Task: estimate the DFT-LDA result for Mo2TaVSe8 [Pmm2].
Answer: density of states within about 0.4 eV of the Fermi level 0.592 states/eV per atom and largest spin moment on one atom 0.001 μB

Task: estimate the HSEsol result for Ru2VO6 [P-421m].
Answer: density of states within about 0.4 eV of the Fermi level 0.279 states/eV per atom

Q: What does HSEsol give for Y6CuAuAl4 [I4/mmm]?
A: The density of states within about 0.4 eV of the Fermi level is 0.456 states/eV per atom.

Q: What does HSE give for CuGeSiP3 [Cm] (-0.75% biaxial strain in the (100) plane)?
A: The density of states within about 0.4 eV of the Fermi level is 0.069 states/eV per atom.

Q: What does GGA-PBEsol give for Cu4SnGeTe6 [Cm] (+0.5% uniaxial strain along [010])?
A: The density of states within about 0.4 eV of the Fermi level is 0.240 states/eV per atom, the energy relative to the unstrained cell is 0.131 meV/atom and the uniaxial stress, positive in tension is 0.324 GPa.

Task: estimate the PBEsol+SOC result for Nb2AsP [Cm].
Answer: density of states within about 0.4 eV of the Fermi level 0.289 states/eV per atom

Task: estimate the GGA-PBEsol result for La4Cu4As3P [Imm2].
Answer: density of states within about 0.4 eV of the Fermi level 0.622 states/eV per atom

Task: estimate the DFT-LDA result for Zr4S2Se5Te [P3m1] (+1.5% biaxial strain in the (0001) plane, other dimensions held) (remark: doubtful).
Answer: density of states within about 0.4 eV of the Fermi level 0.268 states/eV per atom

Task: estimate the GGA-PBEsol result for Mo2C [Pnma].
Answer: density of states within about 0.4 eV of the Fermi level 0.515 states/eV per atom

Task: estimate the r²SCAN result for Co9B2Ge4 [I-42m] (+3% uniaxial strain along [001]).
Answer: density of states within about 0.4 eV of the Fermi level 0.619 states/eV per atom, spin polarisation near the Fermi level -33.01 %, largest spin moment on one atom 0.954 μB, energy relative to the unstrained cell 6.802 meV/atom and uniaxial stress, positive in tension 6.343 GPa

Q: What does r²SCAN give for AlIn2Sb3 [Imm2] (-2% uniaxial strain along [100])?
A: The density of states within about 0.4 eV of the Fermi level is 0.327 states/eV per atom and the uniaxial stress, positive in tension is -2.834 GPa.

Q: What does WC give for TiHf2VO8 [C222] (-2% biaxial strain in the (100) plane)?
A: The density of states within about 0.4 eV of the Fermi level is 0.283 states/eV per atom, the spin polarisation near the Fermi level is 93.68 % and the largest spin moment on one atom is 0.908 μB.